Calculated properties

| Compound | Symmetry | System | Functional | Remark | Result |
|---|---|---|---|---|---|
| chalcopyrite copper aluminum diselenide | I-42d, No. 122 | - | ensemble Monte Carlo (on r²SCAN's valleys corrected by HSE06) | - | drift velocity of electrons in an electric field of 20 kV/cm 1.696 10⁷ cm/s |
| AlSiTe | R-3m, No. 166 | bands: hse06, direction: fastest, kelvin: 300, field: 20, length: 50, mass: 0.24 | ensemble Monte Carlo (on r²SCAN's valleys corrected by HSE06, with an input set by hand) | with an input chosen by hand | drift velocity of electrons in an electric field of 20 kV/cm 0.701 10⁷ cm/s; mean electron energy ⟨E⟩ (F = 20 kV/cm) 0.059 eV; average electron velocity over the first 50 nm at 20 kV/cm 0.62 10⁷ cm/s; Monte Carlo electron mobility along the field 510 cm2/V·s |
| orthorhombic zinc monoarsenide | - | - | ensemble Monte Carlo (on r²SCAN's valleys corrected by HSE06) | with couplings borrowed from higher states | drift velocity of electrons in an electric field of 20 kV/cm 0.753 10⁷ cm/s |
| Ag2BeGeS4 | I-4 | - | ensemble Monte Carlo (on r²SCAN's valleys corrected by HSE06) | - | drift velocity of electrons in an electric field of 20 kV/cm 0.754 10⁷ cm/s |